Computed values

Compound, Space group, System, measured, Method, Surface energy [J/m²]
bcc elemental iron, Im3̄m, "(111) face, 4.9 Å thick layer", "Fe (α (bcc), Im-3m): mean surface energy = 2.2 J/m²", PBE, 2.75
chalcopyrite CGSe, -, "(110) face, 5.9 Å thick layer", -, PBEsol, 0.40